Calculated properties

| Crystal | Case | Theory | Remark | r(Ga-N), bond formed, in the product geometry [angstrom] | r(Ga-H), bond formed, in the product geometry [angstrom] |
|---|---|---|---|---|---|
| otherwise H-terminated AlN(0001) | reaction GaCH3(g) + NH2* → NH(GaH(CH3))* (insertion in a surface bond) at a surface Al atom, H coverage of 3/4 monolayer, adjacent Al-H group, surface supercell of 1.00 nm² | r²SCAN+rVV10 | the surface rearranged as it relaxed | 1.83 | 1.79 |